HSE06 run on N on O's site near the interface of amorphous Al2O3 on amorphous InGaZnO4, 0.4 Å into the amorphous Al2O3 from interface 2, at a site bonded to 2 Al + 2 In (remark: one site in one model; a metastable level; includes a wider rearrangement of the stack; not converged with the cell's size; this method missed its lab check; includes rebonding) finished: vertical transition level relative to the a-InGaZnO4 valence band maximum, q = +3 → +2 = 3.20 eV, reorganization energy in the final charge state, q = +3 → +2 = 1.66 eV, vertical transition level relative to the a-InGaZnO4 valence band maximum, q = +2 → +3 = 0.24 eV, reorganization energy in the final charge state, q = +2 → +3 = 1.31 eV, ΔQ (+3/+2) = 9.3 amu^½ Å